Q: What does DFT-r2SCAN give for Ca4Ag2N (I4_1/amd)?
A: The interband imaginary permittivity ε″ at 3 eV is 4.9 and the interband imaginary permittivity ε″ at 5 eV is 3.7.

Task: estimate the DFT-r2SCAN result for Cu3SeS (Ama2).
Answer: interband imaginary permittivity ε″ at 3 eV 2.9 and interband imaginary permittivity ε″ at 5 eV 6.4

Q: What does DFT-r2SCAN give for Ca2PtZn3 (P6_3/mmc)?
A: The interband imaginary permittivity ε″ at 3 eV is 8.3 and the interband imaginary permittivity ε″ at 5 eV is 5.4.

Q: What does DFT-r2SCAN give for PdAu2Ga3 (Pmc2_1)?
A: The interband imaginary permittivity ε″ at 0.5 eV is 86, the interband imaginary permittivity ε″ at 0.75 eV is 61, the interband imaginary permittivity ε″ at 1 eV is 44, the interband imaginary permittivity ε″ at 1.25 eV is 37, the interband imaginary permittivity ε″ at 1.5 eV is 32 and the interband imaginary permittivity ε″ at 2 eV is 29.